HSE gives zirconium-site platinum (PtZr) in monoclinic zirconium oxide (P2₁/c) (charge -3, spin 1/2, about C1 symmetry, nucleus: Zr with 7 O at 2.08 to 2.31 Å and 1 Pt at 2.79 Å, 2.79 Å from the atom with the most spin) (remark: hardly checked against measurements for such a metal; this charge is never the stable one; the isotropic part is numerically unsure by about 3 MHz; the isotropic part lacks core polarization) an A(⁹¹Zr) principal value (smallest in magnitude) of 0.85 MHz, an A(⁹¹Zr) principal value (middle in magnitude) of 1.94 MHz and a ⁹¹Zr principal hyperfine coupling constant of largest magnitude of 2.98 MHz.
HSE gives an aluminum–aluminum defect pair (AlSi–AlSi) in tetragonal zirconium(IV) silicate (ZrSiO₄) (I4₁/amd) (charge -1, spin 1/2, about Cs symmetry, nucleus: Zr with 8 O at 2.08 to 2.32 Å, 2.22 Å from the atom with the most spin) (remark: this charge is never the stable one; the isotropic part is numerically unsure by about 3 MHz; the isotropic part lacks core polarization) an A(⁹¹Zr) principal value (smallest in magnitude) of 8.65 MHz, an A(⁹¹Zr) principal value (middle in magnitude) of 9.05 MHz and a ⁹¹Zr principal hyperfine coupling constant of largest magnitude of 10.5 MHz.
HSE predicts that a titanium–carbon defect pair (TiHf–CO) in ordered Hf₀.₅Zr₀.₅O₂ (Pc) (polar orthorhombic phase, Hf and Zr in alternate (001) planes, charge -1, spin 1/2, on the O site with 2 Hf and 1 Zr at a mean 2.11 Å, about C1 symmetry, nucleus: Zr with 6 O at 2.03 to 2.32 Å and 1 C at 2.27 Å, 2.27 Å from the atom with the most spin) (remark: hardly checked against measurements for such a metal; this charge is never the stable one; the isotropic part is numerically unsure by about 3 MHz; the isotropic part lacks core polarization) has an A(⁹¹Zr) principal value (smallest in magnitude) of 0.67 MHz, an A(⁹¹Zr) principal value (middle in magnitude) of 1.14 MHz and a ⁹¹Zr principal hyperfine coupling constant of largest magnitude of -4.63 MHz.
HSE predicts that N on O's site next to Zr on La's site in hexagonal La2O3 (P-3m1) (charge +1, spin 1/2, on the O site with 6 La at a mean 2.73 Å, about C1 symmetry, nucleus: Zr with 5 O at 2.05 to 2.22 Å and 1 N at 2.34 Å, part of the defect, 2.34 Å from the atom with the most spin) (remark: this charge is never the stable one; the isotropic part is numerically unsure by about 3 MHz; the isotropic part lacks core polarization) has an A(⁹¹Zr) principal value (smallest in magnitude) of 7.72 MHz, an A(⁹¹Zr) principal value (middle in magnitude) of 8.86 MHz and a ⁹¹Zr principal hyperfine coupling constant of largest magnitude of 9.85 MHz.
HSE predicts that a zirconium–tungsten defect pair (ZrHf–WHf) in monoclinic hafnium dioxide (P2₁/c) (charge +1, spin 1/2, about C1 symmetry, nucleus: Zr with 7 O at 2.04 to 2.29 Å, part of the defect, 3.45 Å from the atom with the most spin) (remark: hardly checked against measurements for such a metal; the isotropic part is numerically unsure by about 3 MHz; the isotropic part lacks core polarization) has an A(⁹¹Zr) principal value (smallest in magnitude) of -1.14 MHz, an A(⁹¹Zr) principal value (middle in magnitude) of -1.57 MHz and a ⁹¹Zr principal hyperfine coupling constant of largest magnitude of -2.01 MHz.
HSE gives a zirconium–carbon defect pair (ZrAl–CO) in corundum (aluminium oxide) (charge 0, spin 1/2, about C1 symmetry, nucleus: Zr with 5 O at 2.00 to 2.18 Å and 1 C at 2.04 Å, part of the defect, 2.04 Å from the atom with the most spin) (remark: the isotropic part is numerically unsure by about 3 MHz; the isotropic part lacks core polarization) an A(⁹¹Zr) principal value (smallest in magnitude) of -156 MHz, an A(⁹¹Zr) principal value (middle in magnitude) of -158 MHz and a ⁹¹Zr principal hyperfine coupling constant of largest magnitude of -229 MHz.